DFT results

r²SCAN predicts that Ar at the Σ3 (111)[1-10] symmetric tilt grain boundary in bcc Mo (substituting on the most compressed Mo site, one solute atom per 0.69 nm²) (remark: this method missed its lab check) has a segregation energy relative to a substitutional site in bulk Mo (negative = favorable segregation) of -1.21 eV.

r²SCAN gives Be segregated to the coincidence interface between Mo(001) and TiN(001) (lowest-energy interstitial position, area per solute 0.79 nm², commensurate at 8:9 surface cells, twist angle of 45°, in-plane strains of -0.7% and -0.7% in TiN) (remark: not checked against measurements; an idealized interface, with no sites tried inside the TiN) a segregation energy relative to a substitutional site in bulk Mo (negative = favorable segregation) of -0.59 eV.